Computed values

Compound	Symmetry	Case	Theory	Remark	Result
ordered SnS₁.₅Se₀.₅	P1̄	-	HSE06+D3	-	cell volume per atom 24.6 Å³ per atom
Sn₂NiBa	R3̄m	-	GGA-PBEsol	-	second-order elastic constant C13 39.45 GPa; second-order elastic constant C33 72.13 GPa; second-order elastic constant C44 39.34 GPa; νH 0.270; longitudinal acoustic velocity (polycrystalline average) 3.796 km s⁻¹; S-wave velocity of the polycrystalline material 2.130 km s⁻¹
GaPu₃	Pm3̄m	(311) facet, 4.0 Å film	GGA-PBEsol	not the ground state	mean density of states in a window of roughly ±0.2 eV centred on EF 4.848 states/eV per atom; spin polarisation in the vicinity of the Fermi level 82.43 %; largest single-site spin moment (m_max) 5.314 Bohr magnetons
GaPd₂La	R3̄m	-	r²SCAN	-	lattice parameter a 4.415 Å; lattice parameter c 14.73 Å; ρ_calc 8.444 g/cc; mean nearest-neighbour (NN) spacing 2.734 Å; shortest interatomic contact 2.622 Å